Simulation summary

Q: What does SevenNet-0 (machine-learned potential) give for VNbLi₂Se₄ (space group P-6m2)?
A: The elastic stiffness c44 is 19.89 GPa, the Poisson's ratio (Hill) is 0.288, the polycrystalline P-wave velocity is 3.911 km/s, the polycrystalline transverse sound velocity is 2.135 km/s and the elastic Debye temperature θ_D is 270.3 K.

Q: What does HSE06 hybrid DFT give for a neutral S-on-Mn antisite (site 1 of 2) in MnBi2S4 (space group C2/m) (28-atom cell, from the pure elements) (remark: not the ground state; doubtful: it includes the strain energy of another functional's geometry)?
A: The formation energy is 4.98 eV.

Q: What does PBEsol+DMFT give for antimony at the germanium position (Sb_Ge) in V₄GeSe₈ (space group F-43m) (1-in-4 replacement)?
A: The largest lasting magnetic moment of any d shell in the paramagnetic regime is 1.737 μ_B and the largest instantaneous d-shell magnetic moment is 2.370 μ_B.

Q: What does HSEsol give for the (110) surface of Gd2Ge2O7 (space group C2/m) (16.6 Å film)?
A: The computed bandgap is 5.12 eV.

Q: What does optPBE-vdW give for a neutral niobium monovacancy (V_Nb) in SnZnNbTi (space group Pmmm) (supercell size: 32 atoms, reference: pure elements) (remark: doubtful: it includes the strain energy of another functional's geometry)?
A: The formation energy is 0.56 eV.

Task: estimate the DFT (PBEsol) result for a neutral arsenic interstitial (Asᵢ) in NpAs₂ (neptunium diarsenide) (space group P4/nmm) (24 atoms per supercell).
Answer: N(E) within ~0.4 eV of E_F 1.886 states/eV per atom, spin polarization around the Fermi energy 77.23 %, total spin moment m_s of the cell 25.11 μ_B and largest local spin magnetic moment μ_spin 2.989 μ_B

Q: What does BEEF-vdW give for CoNb₃ (space group Pm-3n)?
A: The bulk elastic modulus is 189 GPa.

Task: estimate the r2SCAN+rVV10 result for FeMgRb₂H₆ (space group P-3m1).
Answer: mean atomic volume 14.5 A^3/atom

Q: What does rVV10 give for an isolated sheet of CoMn₂O₆ (space group C2/m) (layer number N = 1) (remark: not the ground state)?
A: The computed bandgap is 0.00 eV.

Q: What does PET-MAD-S 1.6 (machine-learned potential) give for the GaZn₄Pt₅(110) surface (space group P4/mmm) (t_film = 8.0 Å)?
A: The γ_surf is 1.57 J m-2.

Q: What does DFT (PBEsol) give for the Al₄ZnNi(110) surface (space group I4₁/amd) (t_film = 10.2 Å)?
A: The N(E) within ~0.2 eV of E_F is 0.425 states/eV per atom.

Q: What does r2SCAN meta-GGA give for a neutral H interstitial in La5Zn3 (space group P4/mmm) (32-atom cell)?
A: The N(E) within ~0.4 eV of E_F is 0.983 states/eV per atom.

Task: estimate the DFT (PBEsol) result for a neutral Mn vacancy in MnFePt2Ni4 (space group Pmm2) (32-atom cell, from the pure elements).
Answer: formation energy 1.83 eV

Q: What does HSEsol give for carbon at the nitrogen position (C_N) (site 3 of 3) in NbHf₅N₆ (space group P-6m2) (1-in-24 replacement)?
A: The N(E) within ~0.4 eV of E_F is 0.212 states/eV per atom.

Q: What does r2SCAN meta-GGA give for Ag₂Ra₂LiNaAs₄ (space group C222)?
A: The polycrystalline transverse sound velocity is 2.124 km/s and the elastic Debye temperature θ_D is 241.0 K.

Q: What does PET-OMat-S (machine-learned potential) give for cadmium at the aluminum position (Cd_Al) in Al₂YLa (space group P4/mmm) (1-in-16 replacement)?
A: The substitution energy is 0.11 eV.

Task: estimate the optB88-vdW result for a neutral gallium monovacancy (V_Ga) (next to 3 As and 1 Sb) in Ga₄In₂As₅Sb (space group C2) (24 atoms per supercell).
Answer: computed HOMO-LUMO energy gap ΔE_HL 0.000 eV

Task: estimate the r2SCAN meta-GGA result for Cl substituting for Br in Ca4N2BrI (space group R-3m) (1 in 4).
Answer: computed largest E_g near the Fermi energy 2.731 eV and computed HOMO-LUMO energy gap ΔE_HL 2.731 eV

Q: What does PET-OMat-S (machine-learned potential) give for a neutral lanthanum monovacancy (V_La) (12-fold site) in Pt₄La₃Ge₄ (space group Immm) (supercell size: 33 atoms, reference: pure elements)?
A: The formation energy is 3.91 eV.

Q: What does HSE06 hybrid DFT give for the ordered AlAs₀.₆Sb₀.₄(11-20) surface (space group R3m) (t_film = 4.1 Å)?
A: The electron affinity χ is 3.51 eV.

Task: estimate the rev-vdW-DF2 result for gallium at the iridium position (Ga_Ir) in IrNb₃ (space group Pm-3n) (dopant: Ga, 25%).
Answer: N(E) within ~0.4 eV of E_F 0.890 states/eV per atom

Q: What does r2SCAN+D3(BJ)-ATM give for zirconium at the tungsten position (Zr_W) in wolframite-type zinc tungstate (1-in-8 replacement)?
A: The total spin moment m_s of the cell is 2 μ_B and the largest local spin magnetic moment μ_spin is 0.344 μ_B.

Q: What does r2SCAN meta-GGA give for a neutral nickel monovacancy (V_Ni) (site 2 of 8) in γ-Ni₃₁Si₁₂ (43 atoms per supercell)?
A: The N(E) within ~0.4 eV of E_F is 0.647 states/eV per atom.

Task: estimate the HSE06 hybrid DFT result for the (100) surface of Ca2Cu3O5 (space group Cmmm) (7.7 Å film).
Answer: work function Φ 4.84 eV